First-principles data

Within r²SCAN+rVV10, C16H8O8Th (C2/c) is found to have an elastic constant (C44) of 3.4 GPa, an elastic constant (C55) of 14.7 GPa, an elastic constant (C66) of 21.1 GPa, an elastic constant (C15) of 5.4 GPa, an elastic constant (C25) of 0.0 GPa and an elastic constant (C35) of -2.7 GPa.